{"compound": "NbPd5Pt6", "space_group": "Immm", "method": "r²SCAN", "mean atoms-in-molecules (AIM) charge on Nb [e]": 1.74, "mean atoms-in-molecules (AIM) charge on Pd [e]": 0.03, "mean atoms-in-molecules (AIM) charge on Pt [e]": -0.32}
{"compound": "ThPa2O6", "space_group": "P-3m1", "method": "r²SCAN", "mean atoms-in-molecules (AIM) charge on Th [e]": 2.73, "mean atoms-in-molecules (AIM) charge on Pa [e]": 2.71, "mean atoms-in-molecules (AIM) charge on O [e]": -1.36}
{"compound": "Sc3Ag2Al", "space_group": "Cmmm", "method": "r²SCAN", "mean atoms-in-molecules (AIM) charge on Sc [e]": 1.48, "mean atoms-in-molecules (AIM) charge on Ag [e]": -1.59, "mean atoms-in-molecules (AIM) charge on Al [e]": -1.28}
{"compound": "Pd5Pt4In4", "space_group": "I4/m", "method": "r²SCAN", "mean atoms-in-molecules (AIM) charge on Pd [e]": -0.31, "mean atoms-in-molecules (AIM) charge on Pt [e]": -0.49, "mean atoms-in-molecules (AIM) charge on In [e]": 0.88}
{"compound": "Ba3YPtRuO9", "space_group": "C2/m", "method": "r²SCAN", "mean atoms-in-molecules (AIM) charge on Ba [e]": 1.61, "mean atoms-in-molecules (AIM) charge on Y [e]": 2.19, "mean atoms-in-molecules (AIM) charge on Pt [e]": 1.57, "mean atoms-in-molecules (AIM) charge on Ru [e]": 2.05, "mean atoms-in-molecules (AIM) charge on O [e]": -1.18}
{"compound": "NbW3S8", "space_group": "Pmm2", "method": "r2SCAN+rVV10", "mean atoms-in-molecules (AIM) charge on Nb [e]": 1.70, "mean atoms-in-molecules (AIM) charge on W [e]": 1.46, "mean atoms-in-molecules (AIM) charge on S [e]": -0.76}
{"compound": "CaSnCl6", "space_group": "C2/m", "method": "r2SCAN+rVV10", "mean atoms-in-molecules (AIM) charge on Ca [e]": 1.62, "mean atoms-in-molecules (AIM) charge on Sn [e]": 2.16, "mean atoms-in-molecules (AIM) charge on Cl [e]": -0.63}
{"compound": "L12 NbRh3", "method": "r²SCAN", "mean atoms-in-molecules (AIM) charge on Nb [e]": 1.50, "mean atoms-in-molecules (AIM) charge on Rh [e]": -0.50}
{"compound": "Bi2CoSnO6", "space_group": "P21/c", "method": "r2SCAN+U", "mean atoms-in-molecules (AIM) charge on Bi [e]": 1.95, "mean atoms-in-molecules (AIM) charge on Co [e]": 1.42, "mean atoms-in-molecules (AIM) charge on Sn [e]": 2.52, "mean atoms-in-molecules (AIM) charge on O [e]": -1.30}
{"compound": "FeSbS", "space_group": "Pbca", "method": "r²SCAN", "mean atoms-in-molecules (AIM) charge on Fe [e]": 0.38, "mean atoms-in-molecules (AIM) charge on Sb [e]": 0.37, "mean atoms-in-molecules (AIM) charge on S [e]": -0.74}
{"compound": "LaNiRhSbP", "space_group": "P4/nmm", "method": "r²SCAN", "mean atoms-in-molecules (AIM) charge on La [e]": 1.57, "mean atoms-in-molecules (AIM) charge on Ni [e]": -0.10, "mean atoms-in-molecules (AIM) charge on Rh [e]": -0.62, "mean atoms-in-molecules (AIM) charge on Sb [e]": -0.15, "mean atoms-in-molecules (AIM) charge on P [e]": -0.71}
{"compound": "K2TiPoS2", "space_group": "Cmcm", "method": "r2SCAN+rVV10", "mean atoms-in-molecules (AIM) charge on K [e]": 0.81, "mean atoms-in-molecules (AIM) charge on Ti [e]": 1.72, "mean atoms-in-molecules (AIM) charge on Po [e]": -1.01, "mean atoms-in-molecules (AIM) charge on S [e]": -1.17}